Formula	Space group	Case	Method	Remark	Result
Ce:ZrO2 in the monoclinic P21/c structure at 12.5% cation substitution, the dopants filling consecutive adjacent cation planes normal to the polar phase's c axis	-	no external stress, supercell composition Zr28Ce4O64	LDA	not checked against measurements	short lattice constant of the pseudocubic cell 5.135 angstrom; intermediate pseudocubic lattice parameter 5.229 angstrom; longest pseudocubic lattice parameter 5.279 angstrom
Al(CH3)3 adsorbed on the bare Al(111) surface	-	molecular adsorption, coverage 0.91 nm⁻²	rev-vdW-DF2	the same calculation in r2SCAN+rVV10 missed its lab check	adsorption energy relative to ½ Al2Me6 -0.23 eV
a-InGaZnO4 (cooling rate 270 K/ps)	-	O atom (bonded to 2 Ga and 1 Zn; 3.11 Å from the defect) at an O vacancy (charge 0; the missing O was bonded to 2 In, 1 Ga and 1 Zn; nearest metals Ga at 1.5 Å, Zn at 2.2 Å, In at 2.3 Å, In at 2.8 Å and Ga at 3.3 Å)	HSE06 on r2SCAN geometries	such values missed their lab check; a learned potential made the glass	¹⁷O C_Q 5.21 MHz
(101) surface of α-cristobalite SiO2 with a single-silanol density of 4.9 nm⁻²	-	surface O atom (bonded to Si, and to Mo of the adsorbate; 0.4 Å below the adsorbate-free surface's top heavy atom) beside the adsorbed product of the step O-MoCl4* + HCOOH → O-MoCl3(O2CH)* + HCl (earlier: MoCl5 binds at O-H and loses Cl as HCl), θ = 0.61 nm⁻²	r2SCAN on r2SCAN+rVV10 geometries	the product may have lower forms	ground-state Bader charge of O -1.20 e; final-state Bader charge of O, including the core-hole charge -0.77 e
the reaction NH3* + Cl* → NH2* + HCl* on Mo(321)	-	-	RPBE//rev-vdW-DF2	the barrier may be too low, as DFT didn't follow the whole path	transition-state energy relative to the separately adsorbed reactants 2.36 eV
initially clean amorphous HfO2 with 2.5 O atoms per nm² each replaced by 2 Cl	-	in-plane supercell area: 1.20 nm2	r2SCAN+rVV10	a rebuilt layer, which a real surface needn't reach; one patch of a glass that a learned potential made	mean atoms-in-molecules (AIM) charge by Bader partitioning for added Cl with Hf coordination number 2 -0.68 e; mean Cl-Hf bond distance for added Cl coordinated to 2 Hf 2.586 angstrom
cyclopentadienyl (Cp) adlayer on Al/Sc-terminated Al3Sc(111)	-	periodic surface cell of 2.03 square nanometres	rev-vdW-DF2	not checked against measurements; the surface itself rearranges; at best metastable in rev-vdW-DF2; a forced packing, past saturation	average formation energy per adsorbate at a coverage of 3.9 nm⁻², relative to gas-phase CH4 and H2 5.13 eV
one Br atom on free-standing monolayer h-BN with a four-atom hole (one N and its three neighbours) whose 6 rim atoms are replaced by O	-	-	HSE06-D3(BJ) on r2SCAN+rVV10 geometries	r2SCAN+rVV10 missed the one such barrier measured; partly strain, at r2SCAN+rVV10's lattice constant	energy at the permeation saddle point (free-atom limit taken as zero) 1.53 eV; energy relative to ½ Br2 (at the transition state for passing through) 2.68 eV; energy relative to an adatom on the pristine sheet (at the transition state for passing through) 1.96 eV
4 ML WS2 with layer sequence (AbA)(BcB)(CaC)(BcB)	-	anion positions in capital letters, lowest atomic plane first	rev-vdW-DF2 with spin-orbit coupling	not checked against measurements	atom-averaged electrostatic potential of layer 2 minus that of layer 1 (counting from the bottom) -51.7 mV; atom-averaged electrostatic potential of layer 3 minus that of layer 2 (counting from the bottom) -59.7 mV; atom-averaged electrostatic potential of layer 4 minus that of layer 3 (counting from the bottom) 50.7 mV
Fe	Im-3m	(110) cleavage through a layer of substitutional Sn on Fe sites, Sn coverage 4.55 atoms nm⁻² or 1 per 4 primitive 1×1 cells, no net cell charge, cleavage through a 1.97 Å interlayer gap	PBEsol	-	largest local moment μ_max for a cleavage gap opened by 2.2 Å without relaxation 2.54 μB; maximum atomic moment m_max in the large-separation limit of rigid cleavage 2.54 μB
bare Ru(0001) surface	-	MoCl5 adsorbed on a full inhibitor layer of butylphosphonic acid (bound by BuPO3H2 → PC4H10O3* + ½ H2; 5.7 per nm²), 1.57 nm² periodic slab, gas held at 10 Pa	transition-state theory on r2SCAN+rVV10	not checked against measurements; each molecule is taken to wait as the bound ion; the adsorbed precursor is ionized, so this holds only at about one per cell; the reference layer relaxed to a lower form; with estimated vibrations	log10 θ_eq of the intact molecule at 400 °C, neglecting reactions -0.2
bare NiAl (110) substrate	-	surface Ni atom (bonded to 6 Al and 4 Ni, and to C of the adsorbate; level with the adsorbate-free surface's top heavy atom; Ni-Al 2.47 to 2.56 Å, Ni-Ni 2.83 to 2.92 Å, Ni-adsorbate C 1.94 Å) beside reacted W(CO)6 (split into C5O5W (on Al and Ni) and CO (on Ni)), θ = 1.08 nm⁻²	PBEsol ΔSCF on r2SCAN+rVV10 geometries	its lab check passed, but had no case like this; other products may be lower	Fermi-referenced Ni 2p3/2 XPS binding energy calibrated to a single measured peak 853.18 eV; XPS chemical shift of Ni 2p3/2 from the substrate component 0.30 eV
amorphous Si3N4 with surface densities of 4.3 NH2 and 4.3 NH per nm²	-	reaction N-H* + SiH2I2 → N-SiH2I* + HI, 1.16 nm² periodic slab model	r2SCAN+rVV10	its edge-sharing tetrahedra may be unusually reactive; one patch of a glass that a learned potential made; the slab has a lower form	interatomic distance across the newly formed Si–N bond in the relaxed product 1.70 angstrom
freestanding ZrO2 membrane with (001) faces and 6 cation layers, derived from the polar oIII polymorph (Pca2_1)	-	polar direction c, strained +3% along both in-plane directions, no surface passivation, sides designated by the polarization of the bulk-truncated slab	r2SCAN+rVV10	not checked against measurements; the film left that phase as it relaxed, and what it became depends on the search	(E_slab − N·E_bulk)/(2A), with E_bulk at the same strain as the slab 1.571 J/m^2; energy with respect to strain-free monoclinic bulk (P21/c) 574.4 meV per cation; electron potential energy in vacuum outside the positive polar surface minus that outside the negative one -0.01 eV
a-InGaZnO (In:Ga:Zn = 1:1:2)	-	O atom (bonded to 1 In and 2 Zn; 2.59 Å from the defect) at interstitial H (charge -1; as H on metal; nearest metals Zn at 1.7 Å, Zn at 1.9 Å, In at 2.2 Å, Zn at 2.7 Å and Ga at 3.5 Å)	r2SCAN	such values missed their lab check; a learned potential made the glass; usually not the lowest form at this charge; the sign means little, as η is near 1	¹⁷O C_Q 4.05 MHz; asymmetry parameter η of the electric field gradient tensor 0.93
wurtzite AlN	P63mc	vacancy of Al, charge -3, atom: N with 3 Al at 1.78 to 1.80 Å, 2.1 Å from the defect	HSE06 ΔSCF on r2SCAN geometries	such values missed their lab check	N 1s XPS chemical shift relative to the defect-free host -3.09 eV
Zn at an Ta site in a-TaC	-	mean across local environments, one per site	r2SCAN	not checked against measurements; a learned potential made the glass	substitutional energy with respect to bulk zinc and bulk tantalum 2.71 eV
a-InGaO (In:Ga = 3:1)	-	O atom (of a hydroxyl; neighbours Ga at 1.91 Å (which has 4 O), In at 2.22 Å (6 O), In at 2.27 Å (6 O); H at 0.994 Å; 0.99 Å from the defect) at interstitial H (charge +1; as a hydroxyl; nearest metals Ga at 2.3 Å, In at 2.6 Å, In at 2.8 Å, In at 3.0 Å and In at 3.0 Å)	r2SCAN ΔSCF	a learned potential made the glass; without the cell's charged background, about 0.2 eV higher per unit of positive charge	XPS chemical shift ΔE_b of the O 1s level relative to its mean in the defect-free film 1.39 eV
180-degree domain wall lying in (010) in ferroelectric Pca21 Zr0.929Si0.071O2	-	inverted tetragonal order, polar layers lined up across the wall, wall region of Pbca type, single disorder realization, 168 sites	r2SCAN+rVV10	-	unit-cell edge a of a single domain 5.295 angstrom; lattice constant b (of a single domain) 5.042 Å; single-domain lattice constant c 5.053 angstrom
MnP-type NiSi(010) / about 5 Å of melt-quenched TiN / MnP-type NiSi(010) junction	-	ground state among 3 small samples only, first-named layer at the bottom, close-packed rows parallel across the stack	RPBE	the same calculation in r2SCAN missed its lab check; a learned potential made the glass; the film has reacted with the leads	rigid work of separation at the weakest rigid cut 2.58 J/m^2; W_sep (relaxed) at the weakest rigid cut 1.29 J/m^2; rigid work of separation (between the lower NiSi and the TiN) 2.68 J/m²; rigid work of separation (between the TiN and the upper NiSi) 2.58 J/m²
dissociative electron capture by IrBr to give Ir + Br⁻ in the gas phase	-	-	r2SCAN-D4//ωB97X-D3(BJ)	not checked against measurements	thermochemical threshold at 0 K -0.09 eV
reaction PO2I(g) + e⁻ → PO2⁺(g) + I(g) + 2e⁻	-	-	PBE0-D3(BJ)//ωB97X-D3(BJ)	not checked against measurements	thermochemical threshold at 0 K 13.17 eV
planar-constrained hexagonal h-AlN with 50% of the cations replaced by Sc	-	unstressed, disorder represented by a single Al24Sc24N48 quasirandom cell	PBEsol	-	lattice parameter a 3.499 angstrom; unit-cell dimension along the c axis 4.324 angstrom
B19 AuCd	Pmma	-	r2SCAN	not checked against measurements	Sharvin conductance per unit area through the (111) plane 0.794 ×10¹⁵ S/m²; orientation-averaged ballistic conductance per unit area 0.806 ×10¹⁵ S/m²